DFT results

In-Ga-Zn oxide (amorphous, 1:1:4 metal atomic ratio), O atom (neighbours Zn at 1.88 Å (which has 3 O), Zn at 1.99 Å (4 O), In at 2.22 Å (5 O), In at 2.39 Å (6 O); 2.98 Å from the defect) at an O vacancy (charge +2; the missing O was bonded to 1 Ga and 2 Zn; nearest metals Zn at 2.1 Å, Zn at 2.3 Å, Ga at 2.9 Å, Zn at 3.1 Å and Zn at 3.2 Å)
functional: DFT-r2SCAN
remark: not checked against measurements; a learned potential made the glass; without the cell's charged background, about 0.2 eV higher per unit of positive charge; with the core hole its sign may differ
ΔE_B(O 1s, initial state) with respect to the pristine-film O average: 0.52 eV
ΔE_B(O 1s, initial state) with respect to the same site in the defect-free cell: 0.46 eV

InGaZnO4 (R3m) with Ti on 4% of the Zn sites (4.9×10²⁰ cm⁻³), crystal with Ga and Zn in separate layers, periodic array of neutral dopants, at the undoped r2SCAN lattice, no spin-orbit coupling
functional: TASK on r2SCAN geometries
remark: not checked against measurements
height of the Fermi level above the conduction band bottom in the undoped crystal with the same free-electron density and a uniform neutralising background: 1.061 eV

atomic H adsorbed on Si-terminated Mo3Si(110) precovered with 14.8 F per nm², 1.35 nm² cell
functional: rev-vdW-DF2
remark: this method missed its lab check on clean surfaces; the surface itself rearranges; the layer rearranges into a lower form than its reference; may include a further rebuilding of the surface
formation energy E_f with respect to gaseous H2: -0.25 eV
change in adsorbate binding energy from the clean surface (positive = weakened, negative = strengthened): -0.16 eV

amorphous In-Zn oxide (In:Zn = 1:2), In atom (bonded to 5 O; to 6 O without the defect; 3.88 Å from the defect) at interstitial H (charge +1; as a hydroxyl; nearest metals Zn at 2.5 Å, Zn at 2.5 Å, Zn at 2.7 Å, Zn at 2.7 Å and In at 2.8 Å)
functional: HSE06 on r2SCAN geometries
remark: such values missed their lab check, which had only other elements; a learned potential made the glass
¹¹⁵In C_Q: 227 MHz

SiCH2CHCH2(ads) → CH2CHCH2(ads) + Si(ads) on CoSi2(110) (Co/Si termination)
functional: rev-vdW-DF2
remark: this method missed its lab check
activation barrier relative to the adsorbed reactant: 0.90 eV

Mo (Im-3m), V substituting for Mo at a ⟨100⟩ edge dislocation, Burgers vector ⟨100⟩, line along ⟨011⟩, glide plane (011), one defect per 8.9 Å of line
functional: DFT-PBEsol
remark: the same calculation in r2SCAN missed its lab check in other metals
defect–dislocation binding energy, positive for attraction: 0.46 eV

OH-terminated α-cristobalite SiO2(101) with 4.9 single Si-OH groups per nm², band of the bend of OH bonded to Mo (mixed with the torsion of OH bonded to Mo; the lower in wavenumber of 2 such; one mode per cell) at the reacting site after the step O-MoCl3(OH)* + H2O → O-MoCl2(OH)2* + HCl (earlier: MoCl5 binds at O-H and loses Cl as HCl, then H2O replaces the grafted group's Cl with OH, releasing HCl), 1.6 nm² cell
functional: rev-vdW-DF2
remark: such values missed their lab check in r2SCAN+rVV10; the product may have lower forms
harmonic vibrational frequency: 724 cm-1

gaseous CuC10H21N2 in the saturated vapor over solid Cu2(C10H21N2)2 (C10H21N2 has SMILES CCC(C)N=C(C)[N-]C(C)CC), molecular crystal, space group C2/c, 2 formula units per primitive cell, an ordered model of a disordered crystal
functional: PBE0-D4//rev-vdW-DF2
remark: the same calculation in rev-vdW-DF2 missed its lab check on differences between like compounds; melting and decomposition are ignored; this method overstates metal-organics' vapor pressures, on average over tenfold; the crystal's structure is less sure, from a coarse mesh; a very soft mode may overstate the entropy and pressure
mole fraction in the saturated vapor at a total pressure of 1 Torr: 1.1e-21

amorphous indium gallium oxide with an atomic In:Ga ratio of 3:1, In atom (bonded to 6 O; 3.05 Å from the defect) at interstitial H (charge +1; as a hydroxyl; nearest metals In at 2.5 Å, In at 2.7 Å, In at 2.9 Å, In at 3.0 Å and In at 3.1 Å)
functional: HSE06 on r2SCAN geometries
remark: such values missed their lab check, which had only other elements; a learned potential made the glass; the sign means little, as η is near 1
¹¹⁵In C_Q: -198 MHz

amorphous gallium zinc oxide with an atomic Ga:Zn ratio of 1:5, Ga atom (bonded to 4 O; 3.22 Å from the defect) at an O vacancy with one H 2.8 Å away (charge -1; as H on metal; the missing O was bonded to 1 Ga and 2 Zn; the metals nearest to the vacant site are Zn at 1.5 Å, Ga at 1.6 Å, Zn at 1.9 Å, Zn at 3.2 Å and Zn at 3.5 Å)
functional: HSE06 on r2SCAN geometries
remark: such values missed their lab check; a learned potential made the glass; metals trap two of the electrons, and in HSE06 such forms are almost never as stable as charge +1
⁷¹Ga C_Q: 15.4 MHz

initially adsorbate-free p(2×2) asymmetric-dimer Si(100) slab with F added at an areal density of 13.5 nm⁻², one impact of a neutral 5 eV F atom, incident along the normal, aimed at a point 0.1 Å from the highest Si atom, on a line that passes 1.30 Å from F 0.8 Å above the top and 1.50 Å from F 0.6 Å above the top, slab at 0 K, depths below the host's highest atom, negative above it
functional: r2SCAN molecular dynamics
remark: one trajectory, not a mean
depth of the incident particle at 58.6 fs: -2.01 Å
depth of the incident particle at 84.7 fs: -1.84 Å
depth of the incident particle at 108.1 fs: -1.65 Å
depth of the incident particle at 142 fs: -1.57 Å
depth of the incident particle at 198.2 fs: -1.05 Å
depth of the incident particle at 223.9 fs: -0.55 Å

the gas-phase ligand exchange Mo(CH2CHCH2)Cp(CO)2 + GeH4 → MoHCp(CO)2 + GeH3CH2CHCH2
functional: ωB97M-V//ωB97X-D3(BJ)
remark: not checked against measurements
TS enthalpy at 298 K relative to separated reactants (singlet pathway, step 2 of 2): 158.7 kJ/mol

reaction Ni(tmeda)Cl2* → Ni(tmeda)Cl* + Cl* on Ni/Si-terminated NiSi(111) precovered with 3.9 I per nm², 1.54 nm² cell, tmeda: tetramethylethylenediamine
functional: r2SCAN+rVV10//rev-vdW-DF2
remark: the same calculation in rev-vdW-DF2 missed its lab check on clean surfaces' barriers; may be bound too weakly, as this method favours another spin
activation barrier relative to the adsorbed reactant: 0.28 eV

SiC (F-43m), in shear on (110) along [1-10], other stresses relaxed
functional: DFT-r2SCAN
stored elastic energy under 42% shear deformation: 708.5 meV atom⁻¹
stored elastic energy under 45.5% shear deformation: 820.2 meV atom⁻¹
stored elastic energy under 49% shear deformation: 936.8 meV atom⁻¹
stored elastic energy under 52.5% shear deformation: 1057.6 meV atom⁻¹
stored elastic energy under 56% shear deformation: 1177.3 meV atom⁻¹

HfNCl3(ads) → HfCl3(ads) + N(ads) on HfN(100) (Hf/N termination)
functional: harmonic transition-state theory on r2SCAN+rVV10//rev-vdW-DF2
remark: the same calculation in rev-vdW-DF2 missed its lab check on barriers; the saddle has no imaginary mode on a rigid slab; the barrier may be too low, as DFT didn't follow the whole path
log10 k_fwd (s⁻¹) at 200 °C: -29.9
log10 k_fwd (s⁻¹) at 300 °C: -22.5
log10 k_fwd (s⁻¹) at 400 °C: -17.2
log10 k_b (s⁻¹ per site, unit coverages) at 300 °C: 2.1

clean Co(0001) surface, C atom (bonded to 3 H and C) of intact adsorbed Pt(MeCp)Me3, coverage 1.19 per nm²
functional: r2SCAN ΔSCF on r2SCAN+rVV10 geometries
remark: its lab check passed, but had no case like this; at best metastable, as a reacted form is lower
BE(C 1s) relative to the Fermi edge with single-line experimental calibration: 285.18 eV